According to PET-OMat-S (machine-learned potential), AuBi₂Te (R-3m, rhombohedral) (remark: without LO-TO splitting) has a top zone-centre optical mode of 110 cm⁻¹.
At the MACE-MPA-0 (machine-learned potential) level, V₂WB₆ (P6/mmm, hexagonal) (remark: without LO-TO splitting) shows a top zone-centre optical mode of 992 cm⁻¹.